MoTiNH(11$\bar{2}$0) surface in No. 160, film thickness 4.4 Å
functional: GGA-PBE
WF: 3.40 eV

Zr$_{2}$HfN$_{3}$(0 1 0) surface in No. 71, film thickness 9.1 Å
functional: GGA-PBE
WF: 2.12 eV

Pb$_{2}$SeTe(11$\bar{2}$0) surface in No. 166, film thickness 6.7 Å
functional: DFT-LDA
WF: 4.54 eV

PbPd$_{2}$Lu$_{2}$(1 0 0) surface in No. 127, film thickness 7.7 Å
functional: GGA-PBEsol
WF: 3.62 eV

silver subfluoride (Ag$_{2}$F), (11$\bar{2}$0) slab, film thickness 7.4 Å
functional: r2SCAN+D3(BJ)
WF: 4.23 eV

FeCo(0 1 0) surface in No. 65, film thickness 8.1 Å
functional: GGA-PBE
WF: 4.90 eV

InBP2 in P3m1, (11-20) surface, 5.5 Å film
functional: GGA-PBE
WF: 4.92 eV

WNi(1 1 0) surface in No. 123, film thickness 7.5 Å
functional: GGA-PBE
WF: 4.42 eV